Computed values

formula; space group; theory; result
intermetallic Nb2V2W3; C2/m, #12; DFT (r2SCAN); "elastic stiffness C11 330 GPa; elastic stiffness C12 164 GPa; elastic stiffness C13 186 GPa; elastic stiffness C22 363 GPa; elastic stiffness C23 174 GPa; elastic stiffness C33 339 GPa"
intermetallic Ba2Zn3Al; Cm, #8; DFT (r2SCAN); "elastic stiffness C11 46.4 GPa; elastic stiffness C12 24.1 GPa; elastic stiffness C13 28.1 GPa; elastic stiffness C22 67.0 GPa; elastic stiffness C23 14.5 GPa; elastic stiffness C33 36.3 GPa"
NiPtSi2 (nickel platinum silicide); P2_1/m, #11; DFT (r2SCAN); "elastic stiffness C44 84.3 GPa; elastic stiffness C55 124 GPa; elastic stiffness C66 101 GPa; elastic stiffness C15 -7.2 GPa; elastic stiffness C25 -8.5 GPa; elastic stiffness C35 -5.4 GPa"
PbNb5Se8; C2/m; DFT (r2SCAN); elastic stiffness C46 7.5 GPa
Hf6CoP2; P-62m; DFT (r2SCAN); "elastic stiffness C11 265 GPa; elastic stiffness C12 97.9 GPa; elastic stiffness C13 99.8 GPa; elastic stiffness C33 245 GPa; elastic stiffness C44 111 GPa"
BaSrRhGa; R3m; r²SCAN+rVV10; "elastic stiffness C11 53.5 GPa; elastic stiffness C12 35.7 GPa; elastic stiffness C13 10.2 GPa; elastic stiffness C33 29.5 GPa; elastic stiffness C44 3.4 GPa; elastic stiffness C14 1.1 GPa"
BiAlS3 (bismuth aluminum sulfide); P2_1/c, #14; r²SCAN+rVV10; "elastic stiffness C44 27.2 GPa; elastic stiffness C55 15.4 GPa; elastic stiffness C66 22.3 GPa; elastic stiffness C15 6.9 GPa; elastic stiffness C25 -3.0 GPa; elastic stiffness C35 -3.9 GPa"
Ba2SnTe2S2; P2_1/m, #11; r²SCAN+rVV10; elastic stiffness C46 -2.0 GPa
intermetallic TiMo2; I4/mmm, #139; DFT (r2SCAN); "elastic stiffness C11 400 GPa; elastic stiffness C12 98.3 GPa; elastic stiffness C13 124 GPa; elastic stiffness C33 339 GPa; elastic stiffness C44 66.6 GPa; elastic stiffness C66 66.9 GPa"
intermetallic La3Zn4Al4; Immm, #71; DFT (r2SCAN); "elastic stiffness C44 53.9 GPa; elastic stiffness C55 55.6 GPa; elastic stiffness C66 43.5 GPa"
La4BiSe3 (lanthanum bismuth selenide); I4/mmm, #139; r²SCAN+rVV10; "elastic stiffness C11 167 GPa; elastic stiffness C12 17.4 GPa; elastic stiffness C13 17.3 GPa; elastic stiffness C33 175 GPa; elastic stiffness C44 19.2 GPa; elastic stiffness C66 18.9 GPa"
intermetallic Sc2PdAl3; R-3m, #166; DFT (r2SCAN); "elastic stiffness C11 201 GPa; elastic stiffness C12 58.7 GPa; elastic stiffness C13 61.1 GPa; elastic stiffness C33 226 GPa; elastic stiffness C44 68.1 GPa; elastic stiffness C14 2.7 GPa"